Computed values

film of molybdenum diselenide (0001) on MgPdF6(0001)
functional: r2SCAN+rVV10 with HSE06 band edges
valence band discontinuity ΔEv (positive if higher in the film): 3.70 eV
conduction band discontinuity ΔEc (positive if higher in the film): 0.860 eV

Si0.375Ge0.625/Si on Si0.75Ge0.25(001)
functional: HSE06 with spin–orbit coupling
conduction band discontinuity ΔEc (positive if higher in the second layer): -0.384 eV
valence band discontinuity ΔEv (positive if higher in the first layer): 0.531 eV
computed bandgap of the first layer: 0.814 eV
computed bandgap of the second layer: 0.961 eV

Sc3Si5–CdZnTe2(110) interface
functional: r²SCAN
interface energy E_int: 0.304 J/m²

gallium nitride/AlGaN (Al fraction 0.5625) interface on GaN(0001)
functional: HSE06 with spin–orbit coupling
conduction band discontinuity ΔEc (positive if higher in the second layer): 0.648 eV
computed bandgap of the first layer: 3.22 eV
computed bandgap of the second layer: 4.22 eV

BaBi4Mg5 [P-3m1]
functional: r²SCAN
E_f: -0.55 eV atom⁻¹

Cmce Ga(100) on Fm-3m KCl(100)
functional: r2SCAN+rVV10 with HSE06 band edges
remark: this method failed a lab check: a barrier's change between two metals on one substrate
Schottky barrier to the conduction band: 3.17 eV
Schottky barrier to the valence band: 3.43 eV

gadolinium tantalate (001) grown on InGaN2(010) [wurtzite (10-10)]
functional: r2SCAN+rVV10
W_sep: 1.52 J/m²
d_min (film–substrate): 2.13 Å
interface dipole potential: 0.115 eV

BaAg5(10-10) grown on monoclinic gallium oxide (100)
functional: r2SCAN+rVV10
d_min (film–substrate): 2.63 Å
interface dipole potential: -1.34 eV

film of AlInP2(100) [zincblende (110)] on dicalcium silicate (100)
functional: r2SCAN+rVV10 with HSE06 band edges
valence band discontinuity ΔEv (positive if higher in the film): 1.53 eV
conduction band discontinuity ΔEc (positive if higher in the film): -2.22 eV

LaCd(100) grown on monoclinic hafnium oxide (10-1)
functional: r2SCAN+rVV10
remark: this method failed a lab check: work of separation
W_sep: 1.65 J/m²

film of SrGa4O7(100) on titanium dioxide (100) (P42/mnm)
functional: r2SCAN+rVV10 with HSE06 band edges
valence band discontinuity ΔEv (positive if higher in the film): 0.506 eV
conduction band discontinuity ΔEc (positive if higher in the film): 1.51 eV

film of tetragonal hafnium oxide (001) on calcium pyrotantalate (110), coincidence cell 2
functional: r2SCAN+rVV10 with HSE06 band edges
valence band discontinuity ΔEv (positive if higher in the film): -1.15 eV
conduction band discontinuity ΔEc (positive if higher in the film): 1.44 eV

CuAl(001) grown on nickel monoaluminide (110)
functional: r2SCAN+rVV10
W_sep: 2.75 J/m²
d_min (film–substrate): 2.34 Å
contact potential difference (CPD): -0.126 eV

KDyS2(10-14) grown on tetragonal barium titanate (110), coincidence cell 2
functional: r2SCAN+rVV10
W_sep: 1.03 J/m²
d_min (film–substrate): 2.20 Å
interface dipole potential: 0.657 eV

ScSe5 [Cmcm]
functional: r²SCAN
r²SCAN adhesion energy per unit area on silver (001): 0.66 J/m²
r2SCAN interface energy with Ag(001): 0.37 J/m²
r2SCAN wetting ratio with Ag(001): 0.33

vanadium pentoxide (001) grown on iron diarsenide (001)
functional: r2SCAN+rVV10
W_sep: 1.26 J/m²
d_min (film–substrate): 1.75 Å
interface dipole potential: 2.70 eV

C2HfTa [R-3m]
functional: r²SCAN
density: 13.58 g cm⁻³
decomposition energy (negative if stable): -14 meV per atom
cohesive energy (E_coh): 8.32 eV atom⁻¹
N(EF): 0.27 per eV per atom
experimental value: Ta0.5Hf0.5C (alloy, rock salt, Fm-3m): density 13.6 g/cm³ (X-ray diffraction)

Ccce AuSn4(010) on Fm-3m Au(100)
functional: r2SCAN+rVV10
W_sep: 1.61 J/m²
d_min (film–substrate): 2.88 Å
contact potential difference (CPD): -0.838 eV

monolayer tin selenide/platinum(111)
functional: r2SCAN+rVV10
remark: the sheet didn't stay whole
unrelaxed W_sep: 1.89 J/m²
interfacial spacing: 2.31 Å
work function Φ of the contact: 5.86 eV
shift of the vacuum level caused by the 2D overlayer: -1.63 eV

platinum(110) grown on Sc5Si3(0001), coincidence cell 2
functional: r2SCAN+rVV10
W_sep: 5.84 J/m²
d_min (film–substrate): 2.34 Å
contact potential difference (CPD): 2.99 eV

Sr3GaN3(0001) grown on tin disulfide (0001)
functional: r2SCAN+rVV10
W_sep: 0.570 J/m²
d_min (film–substrate): 3.14 Å
interface dipole potential: -1.76 eV

In0.1875Ga0.8125As/Al0.8125Ga0.1875As0.8125P0.1875 on GaAs(001)
functional: HSE06 with spin–orbit coupling
conduction band discontinuity ΔEc (positive if higher in the second layer): 0.298 eV
valence band discontinuity ΔEv (positive if higher in the first layer): 0.614 eV
computed bandgap of the first layer: 1.03 eV
computed bandgap of the second layer: 1.95 eV

Pm-3m PbTiO3(100) on Fd-3m Si(100), fit 3
functional: r2SCAN+rVV10
W_sep: 3.54 J/m²
d_min (film–substrate): 1.67 Å

AsCuSiTi [P4/nmm], (1 1 1) surface plane
functional: r²SCAN
surface energy σ: 1.40 J/m²